compound & system & method & remark & result \\
\hline
clean Si(001)-2×1 & band of the scissor of SbH2 bonded to Si (one mode per cell) at the reacting site after the step SbH3(g) → SbH2* + H* (at the two atoms of one dimer (bare Si and bare Si)), 2.4 nm² cell & GGA-PBEsol & the product may have lower forms & harmonic wavenumber 772 cm-1 \\
low quartz (SiO$_{2}$) & C-Mg pair ($\mathrm{C_{Si}}$–$\mathrm{Mg_{Si}}$), charge -2, C1 symmetry, local vibrational mode: the 2nd highest of 4, mostly of atoms other than the defect's C, in a phonon gap & r²SCAN & its lab check passed, but had no case like this & harmonic wavenumber 979 cm-1; harmonic wavenumber (¹³C in place of ¹²C at the defect's C) 976 cm-1 \\